Calculated properties

Y3SnN2 (P63/mmc) was studied in r2SCAN+rVV10, where its theoretical band gap equals 0.00 eV.

Within band alignment (HSE06, as a correction to r2SCAN+rVV10), Sr<sub>4</sub>Ta<sub>6</sub>O<sub>19</sub>(100) surface (#197) (remark: about 0.6 eV more on a face of like energy) is found to have a barrier for electrons from rutile TiO2 by HSE06 at the most stable face of 0.74 eV.

Within r2SCAN+D4, Bi<sub>4</sub>GeTe<sub>7</sub> (#164) is found to have a density of 7.36 g/cm³ and an energy above competing phases of 15 meV/atom. Experimentally, Bi4GeTe7 (P-3m1) has a density of 7.638 g/cm³ (trigonal, from X-ray cell).

Ta<sub>3</sub>SnC(010) surface (#63) was studied in r2SCAN (remark: on (010), with the saddle 0.49 eV below the gas), where its barrier to splitting gaseous NH3 in r2SCAN equals 0.00 eV.

Cs<sub>3</sub>Eu<sub>4</sub>AgMo<sub>8</sub>O<sub>32</sub> (#5) was studied in r2SCAN (remark: the magnetic order is undecided), where its magnetic moment equals 0.50 μB/atom.

Cd<sub>2</sub>TiO<sub>4</sub> (#55) was studied in r2SCAN, where its shear modulus equals 54 GPa and its Young's modulus equals 145 GPa.

Bi<sub>4</sub>Si<sub>5</sub>O<sub>14</sub>(AsO<sub>4</sub>) (#6) was studied in HSE06, where its formation energy equals -2.08 eV/atom.

Within the study of doping limits (r2SCAN, against HSE06's band edges), Cu<sub>2</sub>CdGeTeS<sub>3</sub> (#8) is found to have a n-type doping limit below the conduction-band bottom of 0.45 eV, a p-type doping limit above the valence-band top of 0.14 eV and a lower doping limit of 0.14 eV.

Li<sub>2</sub>BrCl (#156) was studied in r2SCAN, where its volume equals 22.7 Å³/atom.

Sc<sub>2</sub>GeTe<sub>4</sub> (#12) was studied in PBEsol, where its magnetic moment equals 0.00 μB/atom.

Within r2SCAN, FeCoB<sub>2</sub>(102) surface (#26) is found to have a surface energy of 2.20 J/m2.

Y<sub>3</sub>Ni<sub>4</sub>P<sub>4</sub>(100) surface (#71) was studied in r2SCAN (remark: on (100), N next to Y, H to P and Y), where its barrier to splitting gaseous NH3 in r2SCAN equals 0.27 eV, its barrier to splitting adsorbed NH3 in r2SCAN equals 1.31 eV and its transition-state energy for splitting NH3 in r2SCAN equals 0.27 eV.

Within r2SCAN+rVV10, Pr<sub>2</sub>NBrCl<sub>2</sub> (#72) is found to have a density of 4.91 g/cm³ and an energy above competing phases of 28 meV/atom.

Within r2SCAN+rVV10, Gd5Sb3 (P63/mcm) is found to have a magnetic moment of 4.82 μB/atom.

Within r2SCAN, Mn<sub>2</sub>CoB<sub>2</sub>(301) surface (#127) is found to have a work function of 4.68 eV.

Within the study of doping limits (r2SCAN, against HSE06's band edges), Lu<sub>2</sub>WO<sub>6</sub> (#13) is found to have a p-type doping limit above the valence-band top of 1.50 eV.